DFT results

## MnCo8 (I4/mmm, No. 139)
r2SCAN meta-GGA results
wavelength of the dip in reflectivity: 460 nm
reflectance at the local minimum of the reflection spectrum: 56 %

## PdPtSe4 (C2/m, No. 12)
r2SCAN+rVV10 results
wavelength of the dip in reflectivity: 740 nm
reflectance at the local minimum of the reflection spectrum: 56 %

## Sc3Pd2Zn7 (R-3m)
r2SCAN meta-GGA results
wavelength of the dip in reflectivity: 480 nm
reflectance at the local minimum of the reflection spectrum: 41 %

## ZrCuAgZn (F-43m, No. 216)
r2SCAN meta-GGA results
wavelength of the dip in reflectivity: 570 nm
reflectance at the local minimum of the reflection spectrum: 41 %